Task: estimate the DFT (PBEsol) result for Zr$_3$SnO$_8$ (I$\bar{4}$2m, No. 121).
Answer: highest Γ-point phonon frequency of the simulation cell 692.1 cm-1

Q: What does DFT (PBEsol) give for K$_2$CuAs (Cmcm, No. 63)?
A: The highest Γ-point phonon frequency of the simulation cell is 282.1 cm-1.

Task: estimate the DFT (PBEsol) result for Mg2NbN3 (C2/m).
Answer: highest Γ-point phonon frequency of the simulation cell 689.7 cm-1

Task: estimate the MACE-MPA-0 (machine-learned potential) result for TaNbNi (P4/nmm, No. 129).
Answer: highest Γ-point phonon frequency of the simulation cell 221.0 cm-1

Q: What does r2SCAN meta-GGA give for CsTaOBr3Cl (P1)?
A: The highest Γ-point phonon frequency of the simulation cell is 628.2 cm-1 and the ΔE$_{mix}$ vs. C2 CsTaOCl$_4$ and C2 CsTaOBr$_4$ is -3.179 meV/atom.

Q: What does N12 give for SrBiO$_3$ (R3, No. 146)?
A: The highest Γ-point phonon frequency of the simulation cell is 556.9 cm-1.

Task: estimate the DFT (PBEsol) result for LiNbSe3 (R3c).
Answer: highest Γ-point phonon frequency of the simulation cell 323.0 cm-1

Q: What does r2SCAN meta-GGA give for manganous oxide (MnO) (Cmc2$_1$, No. 36)?
A: The highest Γ-point phonon frequency of the simulation cell is 498.7 cm-1 and the max. atomic spin moment m$_s$ is 4.079 Bohr magnetons.
Experimentally, MnO (Fm-3m) has an ordered moment of 5 μB (for Mn, neutron diffraction).